PET-MAD-S 1.6 (machine-learned potential) run on ordered Ge0.75Sn0.25 (space group No. 8) finished: volume per atom = 26 Å³/atom
r²SCAN run on WTeMo2O12 (space group P4), -2.25% biaxial strain in the (100) plane finished: strain-induced change in total energy = 14.14 meV atom⁻¹, direction-averaged in-plane stress σip (positive for tension) = -8.084 GPa